compound & case & functional & remark & result \\
\hline
clean NiSi(010) slab (Miller indices referred to the Pnma cell with b shortest) & surface Si atom (bonded to 4 Ni and Si, and to O of the adsorbate; level with the adsorbate-free surface's top heavy atom) beside reacted WOCl4 (split into Cl3OW (on Ni and Si) and Cl (on Si)), surface coverage 0.89 nm⁻² & RPBE ΔSCF on r2SCAN+rVV10 geometries & its lab check passed, but had no case like this; the thin slab distorts; the surface is metastable, as it has a lower form; other products may be lower & E$_B$(Si 2p3/2) (E$_F$ = 0, calibrated to one experimental line) 99.96 eV; ΔE$_B$(Si 2p3/2) relative to the substrate line 0.28 eV \\
Si(100)-(2×1), with one Cl on each dimer atom & surface Si atom (bonded to 3 Si, and to C of the adsorbate; 1.8 Å below the adsorbate-free surface's top heavy atom) beside reacted 3-hexyne (turned into C6H10Cl (with Cl from the slab, on Si)), coverage 0.85 per nm² & HSE06 ΔSCF on r2SCAN+rVV10 geometries & other products may be lower & BE(Si 2p3/2) relative to E$_{vac}$ of the surface prior to adsorption (single-line experimental calibration) 105.37 eV; ΔE$_B$(Si 2p3/2) relative to the substrate line 0.30 eV \\
bare α-quartz SiO2(0001), closed by siloxane bridges & - & HSE06 ΔSCF on r2SCAN+rVV10 geometries & its lab check passed, but had no case like this & E$_B$(Si 2p3/2) (interior site ~4 Å deep, E$_{vac}$ = 0, calibrated to one experimental line) 109.04 eV; E$_B$(O 1s) (interior site ~4 Å deep, E$_{vac}$ = 0, calibrated to one experimental line) 538.30 eV \\
bare CoSi2(111), ending in a Si-Co-Si trilayer & surface Si atom (bonded to 3 Co and 2 Si, and to N of the adsorbate; 0.1 Å above the adsorbate-free surface's top heavy atom; one of 3 alike) beside intact adsorbed Zr(NMe2)4, coverage 0.91 per nm² & PBEsol ΔSCF on r2SCAN+rVV10 geometries & its lab check passed, but had no case like this & E$_B$(Si 2p3/2) (E$_F$ = 0, calibrated to one experimental line) 99.54 eV; ΔE$_B$(Si 2p3/2) relative to the substrate line -0.04 eV \\